When the cubic Dy2O3 (110)/rhombohedral GaGeTe (0001) heterointerface is calculated with r²SCAN+rVV10 with HSE06 band edges (remark: 4f levels left out), the hole barrier from Dy2O3 into GaGeTe is -1.44 eV and the electron barrier from GaGeTe into Dy2O3 is 3.24 eV. When the cubic NiO (100)/monoclinic SrBi2O4 (100) heterointerface is calculated with r²SCAN+rVV10 with HSE06 band edges, the hole barrier from NiO into SrBi2O4 is 0.209 eV and the electron barrier from SrBi2O4 into NiO is 1.30 eV. We ran r²SCAN+rVV10 with HSE06 band edges on the tetragonal Ba2TiSi2O8 (100)/hexagonal WSe2 (0001) heterointerface and found that its hole barrier from Ba2TiSi2O8 into WSe2 is -2.77 eV and its electron barrier from WSe2 into Ba2TiSi2O8 is 1.67 eV. We ran r²SCAN+rVV10 with HSE06 band edges on the cubic La2Sn2O7 (100)/cubic CaO (100) heterointerface and found that its hole barrier from La2Sn2O7 into CaO is -0.702 eV and its electron barrier from CaO into La2Sn2O7 is -1.57 eV. When the cubic CeO2 (110)/cubic Ge (110) heterointerface, fit 2 is calculated with r²SCAN+rVV10 with HSE06 band edges, the hole barrier from CeO2 into Ge is -2.75 eV and the electron barrier from Ge into CeO2 is 0.0561 eV. We ran r²SCAN+rVV10 with HSE06 band edges on the orthorhombic Ba2ZnBi2 (010)/orthorhombic Ag2BaSnSe4 (001) heterointerface and found that its hole barrier from Ba2ZnBi2 into Ag2BaSnSe4 is 0.741 eV and its electron barrier from Ag2BaSnSe4 into Ba2ZnBi2 is -0.0995 eV. When the monoclinic ZnSiO3 (110)/TiO2 (100) (P42/mnm) heterointerface, fit 2 is calculated with r²SCAN+rVV10 with HSE06 band edges, the hole barrier from ZnSiO3 into TiO2 is -0.658 eV and the electron barrier from TiO2 into ZnSiO3 is 1.52 eV. We ran r²SCAN+rVV10 with HSE06 band edges on the orthorhombic Gd3GaO6 (110)/TiO2 (101) (P42/mnm) heterointerface (remark: 4f levels left out) and found that its hole barrier from Gd3GaO6 into TiO2 is -0.0892 eV and its electron barrier from TiO2 into Gd3GaO6 is 1.86 eV. When the SiO2 (100) (P41212)/monoclinic Ba3As14 (010) heterointerface is calculated with r²SCAN+rVV10 with HSE06 band edges, the hole barrier from SiO2 into Ba3As14 is -3.58 eV and the electron barrier from Ba3As14 into SiO2 is 2.21 eV. We ran r²SCAN+rVV10 with HSE06 band edges on the tetragonal CdSnP2 (110)/orthorhombic Ag2SeO4 (011) heterointerface and found that its hole barrier from CdSnP2 into Ag2SeO4 is 1.34 eV and its electron barrier from Ag2SeO4 into CdSnP2 is 0.501 eV. When the cubic KBr (110)/orthorhombic Zn2SnO4 (001) [spinel (100)] heterointerface is calculated with r²SCAN+rVV10 with HSE06 band edges, the hole barrier from KBr into Zn2SnO4 is -0.934 eV and the electron barrier from Zn2SnO4 into KBr is 1.77 eV. When C2/m ZnV2O6(001) on R-3c Al2O3(01-12) is calculated with r²SCAN+rVV10 with HSE06 band edges, the hole barrier from ZnV2O6 into Al2O3 is -0.194 eV and the electron barrier from Al2O3 into ZnV2O6 is -4.81 eV. When P-6m2 InSe(0001) on Cmcm Al2TiO5(010) is calculated with r²SCAN+rVV10 with HSE06 band edges, the hole barrier from InSe into Al2TiO5 is 3.40 eV and the electron barrier from Al2TiO5 into InSe is -0.219 eV. When the cubic MgSe (100)/cubic MgS (100) heterointerface is calculated with r²SCAN+rVV10 with HSE06 band edges, the hole barrier from MgSe into MgS is 0.608 eV and the electron barrier from MgS into MgSe is -0.690 eV. When the rhombohedral CaCN2 (01-12)/cubic ZnSe (100) heterointerface is calculated with r²SCAN+rVV10 with HSE06 band edges, the hole barrier from CaCN2 into ZnSe is -1.09 eV and the electron barrier from ZnSe into CaCN2 is 1.42 eV. When the rhombohedral Ca2AsI (0001)/hexagonal WS2 (0001) heterointerface is calculated with r²SCAN+rVV10 with HSE06 band edges, the hole barrier from Ca2AsI into WS2 is 0.415 eV and the electron barrier from WS2 into Ca2AsI is 1.01 eV.